| compound | space group | theory | result |
|---|---|---|---|
| TiAg₂Au | #139 | MACE-MPA-0 (machine-learned potential) | single-crystal elastic constant C44 58.15 GPa; Poisson's ratio (Voigt–Reuss–Hill average) 0.352; longitudinal sound speed in the polycrystalline material 3.802 km s⁻¹; speed of sound (shear waves, polycrystal) 1.818 km s⁻¹; elastic Debye temperature θD 235.6 K |
| Hg₆S₂SeTe₃ | #156 | Stillinger-Weber (force field) | single-crystal elastic constant C44 15.53 GPa; Poisson's ratio (Voigt–Reuss–Hill average) 0.352; longitudinal sound speed in the polycrystalline material 2.963 km s⁻¹; speed of sound (shear waves, polycrystal) 1.417 km s⁻¹; elastic Debye temperature θD 153.3 K |
| Ca₂IrZn₆ | #164 | SevenNet-l3i5 (machine-learned potential) | single-crystal elastic constant C44 17.57 GPa; Poisson's ratio (Voigt–Reuss–Hill average) 0.372; longitudinal sound speed in the polycrystalline material 3.436 km s⁻¹; speed of sound (shear waves, polycrystal) 1.551 km s⁻¹; elastic Debye temperature θD 196.7 K |
| LaAg₂GaS₄ | #82 | PBEsol | single-crystal elastic constant C44 0.25 GPa |